Computed values

Lu1 Si1 [No. 63] by vdW-DF-cx -> unit-cell edge length a 4.111 Å, cell length b 10.189 Å, c-axis lattice parameter 3.733 Å; vs expt.: a = 4.15, c = 3.75 Å (on the paper's own axes)
AuCu3-type YbIn$_3$ by vdW-DF2 -> unit-cell edge length a 4.882 Å; vs expt.: a = 4.616 Å (ordered Cu3Au type)
AlB2-type YB2 [P6/mmm] by r2SCAN+D3 -> unit-cell edge length a 3.286 Å, c-axis lattice parameter 3.851 Å; vs expt.: a = 3.298, c = 3.843 Å (hexagonal)
Ru1 Se2 [No. 205] by LAK -> unit-cell edge length a 6.081 Å; vs expt.: a = 5.92 Å (C2 (pyrite type))